Calculated properties

The (11-20) surface of PdNi2InSb (P3m1) (6.3 Å film) was studied in PBEsol, where its electron work function equals 4.59 eV.
The (110) surface plane of monoclinic TiNbSi4 (C2/m) (10.2 Å slab) was studied in HSE06, where its electron work function equals 3.57 eV.